DFT-LDA predicts that Ta$_3$Hf$_2$C$_5$ (space group R-3m) (biaxially strained by +1% in the (0001) plane) has a calculated band gap of 0.0 eV.
PW91 gives a nanosheet of PtSnSe$_4$ (in-plane ε$_{xx}$ = ε$_{yy}$ = +1.5%) a calculated band gap of 0.9 eV.
PBEsol+SOC predicts that Ga$_2$BSbAs$_2$ (space group P3m1) has a calculated band gap of 0.6 eV.
r2SCAN meta-GGA predicts that Nb2TiVSi4 (space group Pmm2) (+1.2% uniaxial strain along [100]) has a calculated band gap of 0.0 eV.